Formula  Space group  Case  Method  Calculated band gap [eV]  measured
Mg₂AsP₇  P1  -  SOGGA11-X  2.6  -
La2TiNbGe2  P-4m2  on the lattice of Y2TiNbGe2  hybrid DFT (HSE06)  0.0  -
Hg2Br3I  Cm  at 0.5 GPa  r2SCAN+D3(BJ)  2.0  -
PdNi2Sn4  R-3m  at 12 GPa  hybrid DFT (HSE06)  0.0  -
SiGe  P4̄m2  +2% uniaxial strain along [100]  hybrid DFT (HSE06)  0.8  Si0.5Ge0.5 (alloy, amorphous): optical gap = 1.43 eV (film, hydrogenated a-Si,Ge:H, about 50 at.% Ge, magnetron sputtered, Tauc plot)
YZrPtPd  F4̄3m  -  vdW-DF2  0.0  -
Rh₂Co₃Ni  C2/m  +1% uniaxial strain along [001]  HSE12s  0.0  -
Ba₂AuO₂Cl  R3̄m  -  hybrid DFT (HSE06)  3.6  -
SnAg4In3  P-6m2  -  DFT (PBEsol)  0.0  -
Zn₂CdGe₃As₆  C2  -  HSEsol  0.0  -
K₃TeO₃F₃  R3  -  r2SCAN+D4  3.6  -
BeAg₂GeTe₃Se  P1  -1.5% biaxial strain in the (001) plane  hybrid DFT (HSE06)  1.2  -
cubic KTaO₃  -  +1.2% uniaxial strain along [001]  DFT (r2SCAN)  2.6  unstrained KTaO3 (Pm-3m): band gap = 3.4 eV
TiNb  Imma  -  DFT (r2SCAN)  0.0  -
D0a NbNi₃  -  -2% uniaxial strain along [010]  r2SCAN+rVV10  0.0  -
tetragonal WB  -  -  hybrid DFT (HSE06)  0.0  band gap = 0 eV (a metal, no gap)
Sc₃AsS₂Se₄  Cm  +2.25% uniaxial strain along [010]  HSE06+D3(BJ)  1.4  -
Sn₄GeSi₃  R3m  -  optB86b-vdW  0.0  -
W₃Ge  P4/mmm  -  hybrid DFT (HSE06)  0.0  -
SnAs  P6₃/mmc  -  hybrid DFT (HSE06)  0.0  -
Cu4In3AuSn4  I-42m  -  LAK  0.0  -
ZrNbW  Imma  -  DFT (r2SCAN)  0.0  -
GeSi₇  Cm  -  hybrid DFT (HSE06)  1.1  -
orthorhombic GeS  -  -  hybrid DFT (HSE06)  1.7  band gap = 1.8 eV (orthorhombic)